Calculated properties

Crystal, Symmetry, Theory, Result
Pd2AgAu, Imma, r²SCAN, real relative permittivity (n² − k²) at 633 nm -7.4; imaginary part of the dielectric function at 633 nm 16
Sr2YWO6, "C2/m, No. 12", HSE, theoretical band gap Eg 1.23 eV